Simulation summary

1. monoclinic Ga6AlN7 in C2/m: HSEsol theoretical smallest direct gap 2.083 eV
2. trigonal AlBN2 in P3m1, at 20 GPa: HSE06@PBE theoretical smallest direct gap 6.400 eV